DFT results

1. A15 Nb3Au, Sc-on-Au substitution (Sc_Au), substituted fraction x = 1/8: BEEF-vdW electronic DOS in a window of about ±0.4 eV centered on the Fermi energy 1.167 states/eV per atom
2. SrCaNiZn(11-20) (R3m), 6.3 Å thick film: HISS work function 2.99 eV
3. ScSbSe2S (Pm): r²SCAN+rVV10 V/N 25.3 Å3/atom
4. VSn2Se6 (C2/m), sheet, 1 layer: PBEsol+DMFT maximum PM-phase persistent d-shell moment 1.274 μ_B, largest instantaneous d-electron local moment 2.034 μ_B, QP mass enhancement 2.114
5. LiMnO2 (Fddd), Cd-on-Li substitution (Cd_Li), substituted fraction x = 1/8: r²SCAN+rVV10 computed HOMO-LUMO gap 0.136 eV
6. full-Heusler TiMn2Al, In-on-Al substitution (In_Al), substituted fraction x = 1/8: PET-OMat-S (machine-learned potential) substitutional energy 1.48 eV
7. Ca3PdIn3Ge2(10-10) (P-62m), 12.6 Å thick film: GAM electronic DOS in a window of about ±0.2 eV centered on the Fermi energy 0.517 states/eV per atom
8. InAl5N3P3 (P3m1), neutral native N interstitial (N_i), relative to the pure elements, supercell of 48 atoms: MACE-MPA-0 (machine-learned potential) E_f -1.82 eV
9. tetragonal CaSi2, Sr-on-Ca substitution (Sr_Ca), substituted fraction x = 1/18: LDA electronic DOS in a window of about ±0.4 eV centered on the Fermi energy 0.289 states/eV per atom
10. BaSrIrGa (Cm): HSE06 computed energy band gap 0.00 eV
11. Ir2RhAl8, film with its surfaces parallel to the (001) planes, approximately 11 Å thick, indexed in the ordered unit cell, with Ga on the outermost Al sites: PBEsol work function 4.56 eV
12. Ni3Cu3S8 (R-3m), neutral Ni vacancy (V_Ni), relative to the pure elements, supercell of 28 atoms: HSE06 (remark: doubtful: it includes the strain energy of another functional's geometry) E_f 3.67 eV
13. CaNi2SiAs(100) (I4mm), 7.9 Å thick film: HSE06 electronic DOS in a window of about ±0.2 eV centered on the Fermi energy 0.389 states/eV per atom
14. Ti6NbBi (Amm2): vdW-DF2 V/N 19.4 Å3/atom
15. willemite-II Si3N4, neutral N vacancy (V_N), 28 atoms/cell: WC net μ_spin per cell 1 μ_B, largest local magnetic moment (spin contribution) 0.103 μ_B
16. SnGe2 (Pmm2), neutral F interstitial (F_i), 24 atoms/cell: HSE06 electronic DOS in a window of about ±0.4 eV centered on the Fermi energy 0.101 states/eV per atom
17. Fe3Si4 (C2/m): HSE06 (remark: doubtful: it includes the strain energy of another functional's geometry) ΔHf 0.09 eV atom⁻¹
18. In3BiTe4(100) (I4/mmm), 15.6 Å thick film: LDA electronic DOS in a window of about ±0.2 eV centered on the Fermi energy 0.580 states/eV per atom
19. BaMg7Al5 (Cm), neutral Al vacancy (V_Al) (next to 3 Al and 7 Mg), relative to the pure elements, supercell of 26 atoms: MS0 (remark: doubtful: it includes the strain energy of another functional's geometry) E_f 0.61 eV
20. ScCo4Sb2 (P42/mnm), (100) surface, 3.6 Å film: HSE06 (remark: doubtful: it includes the strain energy of another functional's geometry) surface energy 0.98 J/m²
21. PrNi4Cd (F-43m), Hg-on-Cd substitution (Hg_Cd), substituted fraction x = 1/4: BEEF-vdW (remark: doubtful: it includes the strain energy of another functional's geometry) substitutional energy 0.46 eV
22. InAlS2(100) (I4/mcm), 7.8 Å thick film: HSE06 (remark: doubtful: it includes the strain energy of another functional's geometry) surface energy 0.06 J/m²
23. Y3NiIn5 (P31m), neutral Y vacancy, 27-atom cell: HSE06 electronic DOS in a window of about ±0.4 eV centered on the Fermi energy 0.356 states/eV per atom
24. MnRh4NiGa2 (P4/mmm): PBEsol electronic DOS in a window of about ±0.4 eV centered on the Fermi energy 0.814 states/eV per atom, spin polarization near the Fermi level -0.72 %, largest local magnetic moment (spin contribution) 3.484 μ_B
25. Pd8Au3 (C2/m), (001) surface, 9.7 Å film: r2SCAN surface energy 1.62 J/m²
26. L12 AuCu3 (Pm-3m), V substituting for Cu, 1 in 24: r2SCAN (remark: doubtful) net μ_spin per cell 3.153 μ_B
27. Ag3In (C2/m): PBEsol+D3(BJ) electronic DOS in a window of about ±0.4 eV centered on the Fermi energy 0.311 states/eV per atom
28. Mg2TeS5 (C2/c): PET-OMat-S (machine-learned potential) ΔHf -0.56 eV atom⁻¹
29. antiperovskite Fe3ZnC, neutral Fe vacancy (V_Fe), relative to the pure elements, supercell of 35 atoms: SevenNet-0 (machine-learned potential) E_f 0.92 eV
30. Pb2SnSSe2(100) (Imm2), 8.4 Å thick film: r2SCAN electron affinity (EA) 3.40 eV
31. MgRuNi2C (P4/mmm), Co-on-Ru substitution (Co_Ru), substituted fraction x = 1/6: MACE-MPA-0 (machine-learned potential) substitutional energy -0.05 eV
32. VMn3Te8 (R-3m), two-dimensional crystal, 2 ML: r2SCAN work function 5.04 eV